Calculated properties

trigonal TaAl$_2$C$_3$ in P$\bar{3}$m1, -2% biaxial strain in the (10-10) plane by HSE06 hybrid DFT => lowest optical phonon frequency at Γ (imaginary shown as negative) 71.07 cm^-1
rhombohedral ZrNiO$_3$ in R$\bar{3}$, +0.5% biaxial strain in the (10-10) plane by r2SCAN meta-GGA => lowest optical phonon frequency at Γ (imaginary shown as negative) 167.3 cm^-1
rhombohedral NaPSe$_2$ in R$\bar{3}$m by GGA-PBEsol (remark: doubtful) => lowest optical phonon frequency at Γ (imaginary shown as negative) 93.59 cm^-1, one-third of the trace of the high-frequency dielectric tensor 17.16, orientationally averaged refractive index in the long-wavelength limit 4.142
tetragonal AuTa$_4$ in I4/m, +2% biaxial strain in the (110) plane by EAM (force field) => lowest optical phonon frequency at Γ (imaginary shown as negative) 83.77 cm^-1
trigonal InCo$_2$PdSb in P3m1 by HSE06 hybrid DFT => lowest optical phonon frequency at Γ (imaginary shown as negative) 87.40 cm^-1
tetragonal Au$_3$Fe in I4/mmm by GGA-PBEsol => lowest optical phonon frequency at Γ (imaginary shown as negative) 94.82 cm^-1
rhombohedral ordered In$_{0.4}$Al$_{0.6}$N in R3m by r²SCAN+D4 => lowest optical phonon frequency at Γ (imaginary shown as negative) 63.08 cm^-1, one-third of the trace of the high-frequency dielectric tensor 5.366, orientationally averaged refractive index in the long-wavelength limit 2.317
Sr2TiPbO6 in C2/m by MACE-MPA-0 (machine-learned potential) => lowest optical phonon frequency at Γ (imaginary shown as negative) 73.32 cm^-1
monoclinic AsS$_2$ in C2/m by HSE06+D3(BJ) => lowest optical phonon frequency at Γ (imaginary shown as negative) -140.8 cm^-1
orthorhombic PtRuO$_4$ in Cmmm, +1.2% biaxial strain in the (001) plane by SevenNet-0 (machine-learned potential) => lowest optical phonon frequency at Γ (imaginary shown as negative) 123.2 cm^-1
tetragonal Zn$_4$BeS$_5$ in I$\bar{4}$m2, +2.4% biaxial strain in the (001) plane by PET-OMAD-S+D3(BJ) (machine-learned potential) => lowest optical phonon frequency at Γ (imaginary shown as negative) 71.87 cm^-1
tetragonal ordered Sn$_{0.2}$Si$_{0.8}$C in I$\bar{4}$m2 by GFN1-xTB (tight binding) => lowest optical phonon frequency at Γ (imaginary shown as negative) 119.6 cm^-1
Al2Te3 in I41md by r2SCAN meta-GGA => lowest optical phonon frequency at Γ (imaginary shown as negative) 36.17 cm^-1, lattice thermal conductivity (κ$_{xx}$ + κ$_{yy}$ + κ$_{zz}$)/3 at 300 K 1.814 W m-1 K-1, phonon thermal conductivity κ$_{ph}$ in the plane normal to c at 300 K 1.838 W m-1 K-1, lattice thermal conductivity parallel to c (300 K) 1.766 W m-1 K-1, average lattice thermal conductivity of the isotopically pure crystal at 300 K 1.838 W m-1 K-1
rhombohedral Ag$_2$ScNaCl$_6$ in R3 by GGA-PBEsol => lowest optical phonon frequency at Γ (imaginary shown as negative) 36.58 cm^-1, one-third of the trace of the high-frequency dielectric tensor 3.892, orientationally averaged refractive index in the long-wavelength limit 1.973, signed birefringence (n$_ε$ − n$_ω$) -0.033
orthorhombic Cu$_5$Pd$_3$ in Cmmm, +1.6% uniaxial strain along [001] by MEAM (force field) => lowest optical phonon frequency at Γ (imaginary shown as negative) 84.03 cm^-1
rhombohedral GeAs$_2$Te$_4$ in R$\bar{3}$m by DFT-LDA => lowest optical phonon frequency at Γ (imaginary shown as negative) -32.13 cm^-1
cubic Al$_2$Y$_6$C in Fm$\bar{3}$m by GGA-PBEsol => lowest optical phonon frequency at Γ (imaginary shown as negative) 45.84 cm^-1, electron-phonon coupling strength λ 0.510, electron mean free path at 300 K 4.149 nm
tetragonal Mg$_4$CsSb$_3$ in P4/mmm, at 2 GPa by BLYP => lowest optical phonon frequency at Γ (imaginary shown as negative) 42.05 cm^-1
TiGe2O6 in P-31m by rigid-ion Morse (force field) => lowest optical phonon frequency at Γ (imaginary shown as negative) 176.8 cm^-1
tetragonal CuTiZr in P4/mmm by HSE06 hybrid DFT => lowest optical phonon frequency at Γ (imaginary shown as negative) 89.82 cm^-1
SnZnTe2 in P3m1 by r²SCAN+rVV10 => lowest optical phonon frequency at Γ (imaginary shown as negative) 17.37 cm^-1
trigonal potassium indium tungstate in P$\bar{3}$m1 by PET-OMat-S (machine-learned potential) => lowest optical phonon frequency at Γ (imaginary shown as negative) 42.84 cm^-1
LiSn2I5 in C2, +2% uniaxial strain along [100] by GGA-PBEsol => lowest optical phonon frequency at Γ (imaginary shown as negative) 26.31 cm^-1, one-third of the trace of the high-frequency dielectric tensor 8.169, orientationally averaged refractive index in the long-wavelength limit 2.858
tetragonal In$_6$P$_2$As$_3$Sb in P$\bar{4}$m2 by GGA-PBEsol => lowest optical phonon frequency at Γ (imaginary shown as negative) 32.52 cm^-1